We ran r2SCAN on hexagonal LiRuO3 (space group P6_322) and found that its max. atomic moment is 1.20 μB, its magnetization is 0.00 T, its magnitude of the spin polarization at the Fermi level is 0.0 % and its ferromagnetic stabilization energy relative to the lowest competing magnetic order is -181 meV per magnetic atom.